reaction HI* → H* + I* on Rh(111) precovered with 1.9 acac per nm², 1.57 nm² cell, acac: acetylacetonate; r2SCAN+rVV10//rev-vdW-DF2 (remark: the same calculation in rev-vdW-DF2 missed its lab check on clean surfaces' barriers; any barrier to entering the layer is left out; the saddle is mainly another motion than the bond's breaking; the slab's lower magnetic state isn't used); transition-state energy relative to the gas-phase reactant: -0.75 eV
dissociation step *Zn(C₂H₅)₂ → *Zn(C₂H₅) + *C₂H₅ on F/Ru(0001) with 11.8 F atoms per nm² already on the surface, 1.02 nm² of surface per periodic cell; r2SCAN+rVV10//rev-vdW-DF2 (remark: the same calculation in rev-vdW-DF2 missed its lab check on clean surfaces' barriers; only an estimate, as no saddle converged; a reactant or product has no intact minimum); transition-state energy relative to the gas-phase reactant: -2.30 eV